Task: estimate the PBEsol result for an Al_Zn center (site 3 of 3) in Ba2PdZn4Ge3 (barium palladium zinc germanide) (space group C222) (1 in 12) (remark: doubtful).
Answer: substitution energy -0.28 eV

Q: What does r2SCAN+rVV10 give for a Zr_Al center in AlN (aluminium nitride) (space group F-43m) (1 in 27)?
A: The substitution energy is 2.55 eV.

Q: What does HSE06 give for a Ti_Sc center (11-fold site) in intermetallic Sc4Pt2Zn (space group R-3m) (1 in 16)?
A: The substitution energy is 1.05 eV.

Task: estimate the optPBE-vdW result for W substituting for Ti in TiRh2Sn (space group I4/mmm) (1 in 8) (remark: doubtful: it includes the strain energy of another functional's geometry).
Answer: substitution energy 2.63 eV

Q: What does r²SCAN give for a Sn_Sb center in Sr2Ti2Sb2OF2 (space group I4/mmm) (1 in 8)?
A: The substitution energy is 1.05 eV.

Q: What does r2SCAN+SOC give for Sr substituting for Ba in BaPtGa2 (space group R-3m) (1 in 8) (remark: doubtful: it includes the strain energy of another functional's geometry)?
A: The substitution energy is 0.07 eV.

Task: estimate the MACE-MPA-0 (machine-learned potential) result for a Cr_Fe center in MnFe3Si4 (manganese iron silicide) (space group R3) (1 in 12).
Answer: substitution energy 0.47 eV

Q: What does rev-vdW-DF2 give for a Cu_Ga center in LaGaGe (lanthanum gallium germanide) (space group P3m1) (1 in 8) (remark: doubtful: it includes the strain energy of another functional's geometry)?
A: The substitution energy is 0.14 eV.

Q: What does GAM give for an Y_La center (site 2 of 2) in intermetallic La3Co2Ni4 (space group C2/m) (1 in 9) (remark: doubtful: it includes the strain energy of another functional's geometry)?
A: The substitution energy is -0.09 eV.

Q: What does PET-MAD-S 1.6 (machine-learned potential) give for a W_Hf center (6-fold site) in Hf10VSnSb4 (hafnium vanadium tin antimonide) (space group C2) (1 in 20)?
A: The substitution energy is 1.26 eV.

Q: What does PBEsol give for an Al_Ge center in ZnInGeN3 (space group P21) (1 in 6)?
A: The substitution energy is -0.56 eV.

Task: estimate the r²SCAN result for Sn substituting for Sb (site 3 of 3) in Mo2Sb3 (space group C2/m) (1 in 18).
Answer: substitution energy 0.10 eV

Q: What does PET-OMAD-S (machine-learned potential) give for a Pd_Au center in intermetallic BaAu2Ga2 (space group I4/mmm) (1 in 10)?
A: The substitution energy is -0.10 eV.

Q: What does PET-OMat-S (machine-learned potential) give for a Ta_Sc center in Sc2Rh5B2Ge (space group P4/mbm) (1 in 8)?
A: The substitution energy is 1.78 eV.

Task: estimate the PBEsol result for a Zr_Hf center (site 1 of 3) in intermetallic Hf5Rh4Zn (space group P4/mmm) (1 in 20).
Answer: substitution energy 0.15 eV

Q: What does PET-OMat-S (machine-learned potential) give for a Ni_Fe center in intermetallic ScFeAl5 (space group P4/mmm) (1 in 4)?
A: The substitution energy is -0.67 eV.

Task: estimate the HSE06 result for a Zn_Al center in intermetallic TaFe2Al (space group P4/mmm) (1 in 8) (remark: doubtful: it includes the strain energy of another functional's geometry).
Answer: substitution energy 2.00 eV

Task: estimate the r2SCAN-L result for Na substituting for Ca in SrCaSi4 (space group P-3m1) (1 in 4).
Answer: substitution energy 1.17 eV

Task: estimate the r²SCAN result for a Sn_Bi center in Pt2BiTe3 (platinum bismuth telluride) (space group P-3m1) (1 in 6).
Answer: substitution energy -0.14 eV

Task: estimate the PBEsol result for a P_N center in H4MnAs3NS6 (space group R3) (1 in 4).
Answer: substitution energy 2.71 eV

Q: What does PET-OMat-S (machine-learned potential) give for substitutional vanadium on the chromium site in Cr3C2 (trichromium dicarbide) (space group R-3c) (1 in 24)?
A: The substitution energy is -0.75 eV.

Q: What does PBEsol give for a Zr_Y center in intermetallic Y3Pt2Au3 (space group P31m) (1 in 9)?
A: The substitution energy is 0.62 eV.

Task: estimate the HSE06 result for Si substituting for P (site 2 of 5) in In6P5As (space group Pm) (1 in 10) (remark: doubtful: it includes the strain energy of another functional's geometry).
Answer: substitution energy 2.09 eV

Q: What does LDA give for a C_N center (site 3 of 7) in Y3Sc4N7 (yttrium scandium nitride) (space group Imm2) (1 in 14) (remark: doubtful: it includes the strain energy of another functional's geometry)?
A: The substitution energy is 4.42 eV.

Task: estimate the rev-vdW-DF2 result for a Pd_Te center (6-fold site) in Te4O9 (space group R-3) (1 in 8).
Answer: substitution energy 4.51 eV

Task: estimate the PBEsol result for Pb substituting for Sc in AlB2-type ScB2 (space group P6/mmm) (1 in 8).
Answer: substitution energy 5.94 eV

Q: What does SevenNet-l3i5 (machine-learned potential) give for a Cr_Mo center in intermetallic TaW6Mo (space group Cmmm) (1 in 4)?
A: The substitution energy is 0.29 eV.

Task: estimate the r²SCAN result for a Cd_Si center in akimotoite (magnesium metasilicate) (space group R-3) (1 in 8).
Answer: substitution energy 9.56 eV

Task: estimate the r²SCAN result for a P_Sb center (site 2 of 3) in Al6AsSb5 (space group C2) (1 in 20).
Answer: substitution energy -0.59 eV

Q: What does r²SCAN give for Ni substituting for Au in NbAu2 (space group P6/mmm) (1 in 18)?
A: The substitution energy is -0.17 eV.

Q: What does LDA give for a Ge_Si center in NaAlSi (sodium aluminum silicide) (space group P4/nmm) (1 in 8)?
A: The substitution energy is -0.35 eV.

Q: What does LDA give for a S_O center (site 2 of 2) in scandium orthoaluminate perovskite (1 in 24) (remark: doubtful: it includes the strain energy of another functional's geometry)?
A: The substitution energy is 5.85 eV.